Ti3Mo2Pt (P4/mmm) (external pressure of 2 GPa) was studied in PBEsol+SOC, where its density of states within about 0.2 eV of the Fermi level equals 1.002 states/eV per atom.

Within HSE, Ti2AlC (R3m) is found to have a density of states within about 0.2 eV of the Fermi level of 0.250 states/eV per atom and a mean Fermi velocity of 5.498 10⁵ m/s.

Within vdW-DF3-opt2, PtPbBiO6 (P312) (-1.2% biaxial strain in the (0001) plane) is found to have a density of states within about 0.2 eV of the Fermi level of 0.342 states/eV per atom, an energy relative to the unstrained cell of 2.652 meV/atom and a mean in-plane stress, positive in tension of -2.404 GPa.

Within r²SCAN, LaTaAsO (P4/nmm) (at the lattice parameters of LaTaPO) is found to have a density of states within about 0.2 eV of the Fermi level of 0.414 states/eV per atom.

Within r²SCAN, ZrZn (Pm-3m) is found to have a density of states within about 0.2 eV of the Fermi level of 0.234 states/eV per atom and a resistivity times mean free path, ρλ (mean over directions) of 61.36 10⁻¹⁶ Ω m².

Rh4Ni (I4/m) was studied in DFT-LDA, where its density of states within about 0.2 eV of the Fermi level equals 1.440 states/eV per atom.

Within r2SCAN+D3(BJ), InAlSe2Te (Cm) (-0.8% biaxial strain in the (001) plane) is found to have a density of states within about 0.2 eV of the Fermi level of 0.054 states/eV per atom, an energy relative to the unstrained cell of 1.330 meV/atom and a mean in-plane stress, positive in tension of -1.030 GPa.

ZrAu (Cmcm) was studied in r²SCAN, where its density of states within about 0.2 eV of the Fermi level equals 1.051 states/eV per atom, its mean Fermi velocity equals 2.581 10⁵ m/s, its Drude plasma energy (mean over directions) equals 3.623 eV and its resistivity times mean free path, ρλ (mean over directions) equals 13.04 10⁻¹⁶ Ω m².

Within OFR2, K2TiRuC6 (Fm-3m) (at the lattice parameters of K2TiRuO6) is found to have a density of states within about 0.2 eV of the Fermi level of 0.429 states/eV per atom.

Within GGA-PBEsol, WMoSn (I4/mmm) ((001)-plane biaxial strain: +1%) is found to have a density of states within about 0.2 eV of the Fermi level of 0.357 states/eV per atom, an energy relative to the unstrained cell of 3.731 meV/atom and a mean in-plane stress, positive in tension of 3.201 GPa.

MoNi (P4/mmm) was studied in HSE, where its density of states within about 0.2 eV of the Fermi level equals 0.692 states/eV per atom, its mean Fermi velocity equals 5.357 10⁵ m/s, its shear modulus (Hill average) equals 108.8 GPa, its Young's modulus (Hill average) equals 286.9 GPa, its elastic constant C11 equals 502.2 GPa and its elastic constant C12 equals 103.5 GPa.

Within DFT-LDA, Zr2ZnIn (I4/mmm) is found to have a density of states within about 0.2 eV of the Fermi level of 0.732 states/eV per atom and a mean Fermi velocity of 4.419 10⁵ m/s.

Within SOGGA11, Cu5Si (P-62m) is found to have a density of states within about 0.2 eV of the Fermi level of 0.353 states/eV per atom.

BaIrPdO6 (P312) (ε_biax = -2.4% in the (0001) plane, all other strains zero) was studied in DFT-LDA, where its density of states within about 0.2 eV of the Fermi level equals 0.579 states/eV per atom, its spin polarisation near the Fermi level equals 7.09 % and its largest spin moment on one atom equals 1.064 μB.

Within WC, Ti7GaN2 (Fm-3m) is found to have a density of states within about 0.2 eV of the Fermi level of 1.024 states/eV per atom.

Within OFR2, Mg7Sb (P-6m2) is found to have a density of states within about 0.2 eV of the Fermi level of 0.336 states/eV per atom.

Within GGA-PBEsol, L12 PtNi3 ((110)-plane biaxial strain: -1%) is found to have a density of states within about 0.2 eV of the Fermi level of 1.597 states/eV per atom, a mean Fermi velocity of 2.580 10⁵ m/s, a spin polarisation near the Fermi level of -60.91 %, a largest spin moment on one atom of 0.706 μB, an energy relative to the unstrained cell of 3.238 meV/atom and a mean in-plane stress, positive in tension of -4.492 GPa.

Hf2Mo (Cmcm) was studied in SCAN, where its density of states within about 0.2 eV of the Fermi level equals 1.034 states/eV per atom.

Within DFT-LDA, Sc3C2 (R-3c) is found to have a density of states within about 0.2 eV of the Fermi level of 0.678 states/eV per atom and an energy relative to the P-3m1 structure of 13.60 meV/atom.

TaRh2Al (P4/mmm) was studied in MGGAC, where its density of states within about 0.2 eV of the Fermi level equals 0.480 states/eV per atom and its mean Fermi velocity equals 6.246 10⁵ m/s.

Within HSE, L12 TaRh3 (under uniaxial strain of -3.6% in the [110] direction) is found to have a density of states within about 0.2 eV of the Fermi level of 0.334 states/eV per atom, a mean Fermi velocity of 7.101 10⁵ m/s, an energy relative to the unstrained cell of 30.35 meV/atom and a uniaxial stress, positive in tension of -19.77 GPa.

Within HSEsol, HfNbC2 (R-3m) (+3% biaxial strain in the (11-20) plane) (remark: doubtful: the average over energy may be far from the value at the Fermi level itself, and can even change the other way) is found to have a density of states within about 0.2 eV of the Fermi level of 0.286 states/eV per atom.

Within HSE, SnTe2 (P-3m1) is found to have a density of states within about 0.2 eV of the Fermi level of 0.406 states/eV per atom.

Within TM, VPt5 (P4/mmm) is found to have a density of states within about 0.2 eV of the Fermi level of 1.161 states/eV per atom.

Within GGA-PBEsol, Sc2BiO2 (I4/mmm) is found to have a density of states within about 0.2 eV of the Fermi level of 0.114 states/eV per atom, a shear modulus (Hill average) of 37.80 GPa, a Young's modulus (Hill average) of 98.69 GPa, an elastic constant C11 of 166.8 GPa, an elastic constant C12 of 89.30 GPa and an elastic constant C13 of 34.91 GPa.

CaMgScIn (F-43m) was studied in DFT-LDA, where its density of states within about 0.2 eV of the Fermi level equals 0.669 states/eV per atom and its mean Fermi velocity equals 2.741 10⁵ m/s.

Within r²SCAN, SrMgRh2Ge2 (P-3m1) (at the lattice parameters of CaMgRh2Ge2) is found to have a density of states within about 0.2 eV of the Fermi level of 0.508 states/eV per atom, a Drude plasma energy (mean over directions) of 4.809 eV, a Drude plasma energy (in the basal plane) of 5.499 eV, a Drude plasma energy (along c) of 2.982 eV, a resistivity times mean free path, ρλ (mean over directions) of 13.07 10⁻¹⁶ Ω m² and a resistivity times mean free path, ρλ (in the basal plane) of 10.56 10⁻¹⁶ Ω m².

Within r2SCAN+SOC, VZn2Al (P4/mmm) is found to have a density of states within about 0.2 eV of the Fermi level of 0.297 states/eV per atom and a mean Fermi velocity of 4.911 10⁵ m/s.

Within GGA-PBEsol, ScPt3Al2 (P4/mmm) (at the lattice parameters of ScIr3Al2) is found to have a density of states within about 0.2 eV of the Fermi level of 0.402 states/eV per atom, a Drude plasma energy (mean over directions) of 6.679 eV, a Drude plasma energy (in the basal plane) of 7.301 eV, a Drude plasma energy (along c) of 5.217 eV, a resistivity times mean free path, ρλ (mean over directions) of 9.104 10⁻¹⁶ Ω m² and a resistivity times mean free path, ρλ (in the basal plane) of 7.487 10⁻¹⁶ Ω m².

Mg2Co3Ga (R-3m) (+2% biaxial strain in the (0001) plane, other dimensions held) was studied in r²SCAN, where its density of states within about 0.2 eV of the Fermi level equals 0.370 states/eV per atom, its spin polarisation near the Fermi level equals -23.54 %, its largest spin moment on one atom equals 1.637 μB, its energy relative to the unstrained cell equals 10.07 meV/atom and its mean in-plane stress, positive in tension equals 5.377 GPa.

Sn3Sb2 (P-3m1) was studied in WC, where its density of states within about 0.2 eV of the Fermi level equals 0.495 states/eV per atom.

Within GGA-PBEsol, Ti6InSn (P-6m2) (at the lattice parameters of Ti6InGe) is found to have a density of states within about 0.2 eV of the Fermi level of 0.831 states/eV per atom.